DFT results

Crystal & Symmetry & Case & Theory & Result \\
\hline
Rb2La2IrO7 & R-3c & 193Ir Mössbauer spectrum & r2SCAN meta-GGA & quadrupole splitting (Ir) 0.92 mm/s; field gradient Vzz (Ir) 5.97 ×10²¹ V/m²; field gradient's asymmetry (Ir) 0.03 \\
lithium protactinium iridium oxide Li₂PaIrO₆ & R3̄, No. 148 & - & r2SCAN meta-GGA & quadrupole coupling size (Ir) 401 MHz; highest NQR line (Ir) 201 MHz \\